Simulation summary

In2O3 in the amorphous phase, nearest metal to an H on metal at an O vacancy holding one H (charge -1; with two electrons trapped on metals); HSE06 on r²SCAN geometries (remark: such values missed their lab check, which had only other elements; a learned potential made the glass; most sites may ionize in a larger cell; some sites aren't minima in HSE06; some sites include a lasting rearrangement of the glass; most sites are probably less stable than at charge +1); size of the quadrupole coupling C_Q of ¹¹⁵In (mean over 9 sites where that is In): 299 MHz; size of the quadrupole coupling C_Q of ¹¹⁵In (lowest of 9 sites where that is In): 147 MHz; size of the quadrupole coupling C_Q of ¹¹⁵In (highest of 9 sites where that is In): 462 MHz; scatter (1σ) of the size of the quadrupole coupling C_Q of ¹¹⁵In (over 9 sites where that is In): 104 MHz; size of the quadrupole coupling C_Q of ¹¹⁵In (mean over the 4 sites where it's bonded to 4 O and 1 H): 323 MHz; size of the quadrupole coupling C_Q of ¹¹⁵In (mean over the 4 sites where it's bonded to 5 O and 1 H): 296 MHz